1. the coherent interface of Al(111) with Ti-terminated TiN(111), matched at 1:1 surface cells, rotated by 0°, TiN strained by -5.6% and -5.6%: GGA-PBEsol (remark: not checked against measurements; an idealized interface; the partner is strained, as a thick film wouldn't be) work of cleaving inside the Al, leaving its interfacial layer attached 2.06 J/m²
2. coincidence interface of Al(111) with Al-terminated α-Al2O3(0001), 3:1 coincidence cell, rotation angle 30°, Al₂O₃ strained by 2.8% and 2.8%: r²SCAN (remark: not checked against measurements; an idealized interface) work of cleaving inside the Al, leaving its interfacial layer attached 1.74 J/m²